Simulation summary

At the HSE level, W on Ga's site near the interface of amorphous HfO2 on amorphous InGa3Zn2O8 (5.8 Å into the amorphous InGa3Zn2O8 from interface 1) (remark: one site in one model; shallow levels aren't counted; includes a wider rearrangement of the stack) shows a stable charge state q for any E_F in the a-InGa3Zn2O8 gap of 3 e.